| formula | symmetry | case | functional | remark | result |
|---|---|---|---|---|---|
| TlCu2Bi | Pmmn | - | r2SCAN | - | density 10.91 g cm⁻³; average distance from each atom to its closest neighbor 2.657 angstrom; lattice parameter along the a axis 4.374 angstrom; lattice constant b 5.145 angstrom; c 7.312 angstrom; average nearest-neighbor distance at the 6-coordinate Tl site 2.804 angstrom |
| Pt4Pd | R-3m | - | PBEsol | - | volume 14.9 A^3/atom |
| MgHgSe2 | P-4m2 | +1.2% biaxial strain in the (001) plane | PET-OMat-S (machine-learned potential) | - | volume 29.0 A^3/atom |
| CdN6 | C2 | - | r2SCAN | - | shortest N–neighbor distance in the first coordination shell 1.144 angstrom; d_max from N to its first coordination shell 1.200 angstrom |
| Cu3AlS4 | I-42m | - | PET-MAD-S 1.6 (machine-learned potential) | without LO-TO splitting | highest phonon wavenumber at q = 0 (without LO–TO splitting) 428 cm-1 |
| In3Al2N4Sb | Imm2 | - | PET-OMat-S (machine-learned potential) | - | minimum optical phonon frequency ω_min at the Γ point (imaginary modes negative) 41.30 cm-1 |
| Ti3Ir2CuGaAl2 | Amm2 | - | SevenNet-l3i5 (machine-learned potential) | - | volume 14.9 A^3/atom |
| InAl3BiAs3 | Pm | - | PBEsol | - | heat of formation -0.21 eV atom⁻¹ |
| Cd2MnI5Cl | Cm | +3% uniaxial strain along [100] | r2SCAN | - | calculated band gap 2.18 eV |
| Ti3NiPd2Ge3 | Amm2 | - | r²SCAN+rVV10 | - | density of states N(E) averaged over approximately E_F ± 0.4 eV 0.590 states/eV per atom; energy relative to the composition-weighted average of TiPdGe and TiNiGe in their P-62m forms 2.662 meV/atom |
| NaTbO2 | I41/amd | -1% biaxial strain in the (001) plane | PBEsol | without LO-TO splitting | highest phonon wavenumber at q = 0 (without LO–TO splitting) 390 cm-1 |
| TiSi4TaC6 | P3m1 | +1.2% biaxial strain in the (10-10) plane | PBEsol | doubtful: the average over energy may be far from the value at the Fermi level itself, and can even change the other way | density of states N(E) averaged over approximately E_F ± 0.4 eV 0.182 states/eV per atom |